Computed values

[BEEF-vdW] Al3Ni4 [I4/mmm]: N(E) within ~0.2 eV of EF = 0.630 states/eV per atom
[GAM] Co3CuMg2 [#156], at 4.5 GPa: N(E) within ~0.2 eV of EF = 0.829 states/eV per atom, spin polarization near the Fermi level = -62.02 %, highest spin moment of any atom = 1.830 Bohr magnetons
[DFT (PBEsol)] FePdP [P4/nmm]: N(E) within ~0.2 eV of EF = 1.018 states/eV per atom, highest spin moment of any atom = 0.360 Bohr magnetons
[optB88-vdW] TiAgGa [P63/mmc], +1% biaxial strain in the (0001) plane: N(E) within ~0.2 eV of EF = 0.919 states/eV per atom
[DFT (PBEsol)] Zr2Co6B [Fm-3m]: N(E) within ~0.2 eV of EF = 0.749 states/eV per atom, spin polarization near the Fermi level = -11.21 %, highest spin moment of any atom = 0.464 Bohr magnetons
[r2SCAN meta-GGA] Fe4PtNi [#65], -1.6% equibiaxial strain in (001): N(E) within ~0.2 eV of EF = 0.756 states/eV per atom, spin polarization near the Fermi level = -64.28 %, highest spin moment of any atom = 2.920 Bohr magnetons
[DFT (PBEsol)] USbTe [#129]: N(E) within ~0.2 eV of EF = 2.441 states/eV per atom, spin polarization near the Fermi level = 88.77 %, polycrystalline shear modulus in the Voigt-Reuss-Hill approximation = 37.00 GPa, E_VRH = 95.12 GPa, single-crystal elastic constant C11 = 116.0 GPa, single-crystal elastic constant C12 = 88.55 GPa
[HSE06 hybrid DFT] Hf4Ru3Zn [#123], at 4 GPa: N(E) within ~0.2 eV of EF = 0.148 states/eV per atom